Calculated properties

Crystal, Symmetry, Case, Functional, Remark, Result
ZrHf2Se3S3, Cm, -, r2SCAN, doubtful: it includes the strain energy of another functional's geometry, heat of formation -1.7 eV/atom
(1 0 0)-oriented MgPt2Ni surface, I4/mmm, d_slab = 3.9 Å, PBEsol, -, magnetization M 0.0 μ_B/atom
(1 0 0)-oriented Ga5NAs4 surface, Imm2, d_slab = 7.7 Å, BEEF-vdW, -, CBM depth below vacuum 4.2 eV
NbAu2, P6/mmm, "Mn on the Nb site (Mn_Nb), 1 out of 9", OFR2, doubtful: it includes the strain energy of another functional's geometry, substitution energy 0.9 eV